First-principles data

crystal; symmetry; theory; result
Nb2V2W3; C2/m; r2SCAN meta-GGA; "Nb 4d PDOS per atom integrated over occupied states 4.3; barycentre of the filled part of the Nb 4d band referenced to the Fermi energy -2.15 eV; V 3d PDOS per atom integrated over occupied states 3.9; barycentre of the filled part of the V 3d band referenced to the Fermi energy -1.35 eV; W 5d PDOS per atom integrated over occupied states 5.0; barycentre of the filled part of the W 5d band referenced to the Fermi energy -2.19 eV"
monoclinic Na4ScNp3N8; C2/m; r2SCAN meta-GGA; net magnetic moment μ 0.1 μB/atom
monoclinic LiAgPdF5; C2/c; r²SCAN shifted to the HSE06 gap; "calculated absorption onset relative to the band gap 0.05 eV; E_onset (direct absorption, α = 10/μm) 3.00 eV; optical absorption coefficient for vertical transitions at a wavelength of 589 nm 0.00 per μm; photovoltaic efficiency limit of a 0.5 μm film from direct optical transitions 8.7 %"
Li2NiAlO4; P2/m; r²SCAN+U; V/N 8 Å3/atom
Sc3TiSn2C2; P3m1; r2SCAN meta-GGA; "width of the hyperbolic frequency range 0.14 eV; mean interband ε″ (800–2500 nm) 24"
triclinic Ca2(BO3)(OH)·H2O; P1; r2SCAN meta-GGA; "electron effective mass for density of states calculations 0.54 m_0; conduction band effective density of states N_c at 300 K 1e+19 per cm³; energy separation to the next conduction band 2.02 eV; m_h 6.6 m_0; density of states effective mass of holes 14 m_0; effective density of states for holes at T = 300 K 1.3e+21 per cm³"
cubic V6InGe; Pm-3; r2SCAN meta-GGA; largest sphere-integrated spin magnetisation 1.32 μB
tetragonal SrRuSn4; I4/mcm; r2SCAN meta-GGA; "Ru NQCC (absolute value) 4.80 MHz; highest zero-field quadrupole resonance frequency of the Ru nuclei 1.44 MHz; zz component of the Sn electric-field-gradient tensor in its principal axis system 14.8 ×10²¹ V/m²; EFG asymmetry (Sn) 0.48"
hexagonal CaGa2P2; P63/mmc; r2SCAN meta-GGA; "electron effective mass in the ab plane 0.26 m_0; conduction-band effective mass along c 1.5 m_0"
Pd3SbO8; R-3m; r2SCAN meta-GGA; "real relative permittivity (n² − k²) at 633 nm 9.5; imaginary part of the dielectric function at 633 nm 0.66"
tetragonal Ca4MgF10; I4/m; HSE06 hybrid DFT; "calculated minimum direct band gap 9.34 eV; calculated fundamental gap including spin–orbit effects 9.14 eV"
Sc2Ni4Zn5; Fmmm; r2SCAN meta-GGA; "imaginary part of the interband dielectric function at 3 eV 19; imaginary part of the interband dielectric function at 5 eV 4.8"
A-site-ordered spinel LiInCr4S8; -; r2SCAN meta-GGA; "effective density of states for holes at T = 300 K 9.2e+20 per cm³; energy separation to the next valence band of the same spin 0.00 eV; energy offset to the valence-band maximum of the other spin channel 0.28 eV"
Sc2FeRh9; P4/mmm; r2SCAN meta-GGA; "ρ × λ (worst axis) 11.8 ×10⁻¹⁶ Ω m²; current spin polarisation P 3 %"
monoclinic Sr2W3O10; C2/m; r²SCAN+U; "electron effective mass for density of states calculations 2.2 m_0; conduction band effective density of states N_c at 300 K 8e+19 per cm³; E(next same-spin CB) − E(lowest CB) 0.14 eV; m_h 2.1 m_0; density of states effective mass of holes 5.7 m_0; effective density of states for holes at T = 300 K 3.4e+20 per cm³"
SrAu2GaSn; I-4m2; r2SCAN meta-GGA; "Ga NQCC (absolute value) 14.2 MHz; highest zero-field quadrupole resonance frequency of the Ga nuclei 7.11 MHz; zz component of the Sn electric-field-gradient tensor in its principal axis system -10.6 ×10²¹ V/m²; EFG asymmetry (Sn) 0.00"
orthorhombic KPbIF2; Cmcm; r2SCAN meta-GGA; CBM effective mass 0.81 m_0
Ta5Ga2Si; I4/mcm; r2SCAN meta-GGA; "zz component of the Ga electric-field-gradient tensor in its principal axis system -4.45 ×10²¹ V/m²; EFG asymmetry (Ga) 0.90; Ga NQCC (absolute value) 18.4 MHz; highest zero-field quadrupole resonance frequency of the Ga nuclei 10.4 MHz; zz component of the Si electric-field-gradient tensor in its principal axis system 1.59 ×10²¹ V/m²; EFG asymmetry (Si) 0.00"
orthorhombic Co3RhGa4; Pmmm; r2SCAN meta-GGA; DOS(E_F) 0.30 per eV per atom
MnVO3; Cmcm; r²SCAN+U; "energy above the convex hull 8 meV atom⁻¹; mass per unit volume 3.45 g/cc"
orthorhombic Zr2Zn3Ga3; Pmmm; r2SCAN meta-GGA; "optical reflectivity R at 450 nm 56 %; optical reflectivity R at 550 nm 53 %; optical reflectivity R at 633 nm 48 %; optical reflectivity R at 650 nm 47 %"
orthorhombic PuTcB4; Pbam; r2SCAN meta-GGA; "average Bader volume of Pu 16.6 Å3; average Bader volume of Tc 13.2 Å3; average Bader volume of B 8.2 Å3"
Rb2LiMnBr5; Cmc21; r²SCAN+U+rVV10; "electron effective mass for density of states calculations 0.69 m_0; conduction band effective density of states N_c at 300 K 1.4e+19 per cm³; E(next same-spin CB) − E(lowest CB) 0.04 eV; m_h 6.5 m_0; density of states effective mass of holes 6.1 m_0; effective density of states for holes at T = 300 K 3.8e+20 per cm³"
BaPdAuGaSn; P4/nmm; r2SCAN meta-GGA; "C_abs/V of a small sphere in water (400–700 nm) 27 μm²/μm³; C_abs/V of a small sphere in water (700–1350 nm) 4.6 μm²/μm³"
BaSrSn2; Amm2; r2SCAN meta-GGA; V/N 38 Å3/atom
rhombohedral Ba2LaRh; R3m; r2SCAN meta-GGA; "imaginary part of the interband dielectric function at 3 eV 9.1; imaginary part of the interband dielectric function at 5 eV 2.9"
YFe4Al; F-43m; r2SCAN meta-GGA; "zz component of the Y electric-field-gradient tensor in its principal axis system 0.00 ×10²¹ V/m²; zz component of the Fe electric-field-gradient tensor in its principal axis system -7.99 ×10²¹ V/m²; EFG asymmetry (Fe) 0.00; zz component of the Al electric-field-gradient tensor in its principal axis system 0.00 ×10²¹ V/m²"
CaAgBiSe3; P21/m; r²SCAN+rVV10 shifted to the HSE06 gap; "refractive index extrapolated to infinite wavelength 3.15; ion-clamped dielectric constant 9.93; real refractive index (589 nm) 3.78; zero-frequency electronic birefringence Δn(0) 0.205; refractive-index anisotropy at 589 nm 0.371; E_onset (direct absorption, α = 1/μm) 2.08 eV"
triclinic C7H15BF3N3O3S; P-1; r²SCAN + spin-orbit coupling; "VB spin splitting 0.00 meV; linear spin-splitting coefficient for holes 0.00 eV Å; energy separation of the spin-split conduction bands 0.00 meV; conduction-band spin-splitting coefficient α 0.00 eV Å"
monoclinic C17H16O2; P21; r²SCAN+rVV10; "electron effective mass for density of states calculations 13 m_0; conduction band effective density of states N_c at 300 K 1.2e+21 per cm³; energy separation to the next conduction band 0.00 eV; m_h 21 m_0; density of states effective mass of holes 10 m_0; effective density of states for holes at T = 300 K 8.4e+20 per cm³"
monoclinic Tl2Ni3F8; C2/m; r²SCAN+U shifted to the HSE06 gap; "refractive index at 589 nm nearly normal to the bc plane 1.68; RI at 589 nm (7° from the c axis) 1.71; index of refraction for b-polarized light (589 nm) 1.72"
Cs2PtBr3Cl; Amm2; r²SCAN+rVV10; "m_e* along b 0.57 m_0; conduction-band effective mass along c 0.68 m_0; electron effective mass along [100] 14 m_0"